{"compound": "Fm-3m Ni(100) on Pnma Ca2Si(001)", "method": "r2SCAN+rVV10 with HSE06 band edges", "remark": "this method failed a lab check: a barrier's change between two metals on one substrate", "electron barrier [eV]": 0.485, "hole barrier [eV]": 0.192}
{"compound": "LiZn(100)/Pd4Se(110) interface, lattice match 3", "method": "r2SCAN+rVV10", "work of separation [J/m²]": 3.12, "shortest distance across [Å]": 2.40, "contact potential [eV]": -1.56}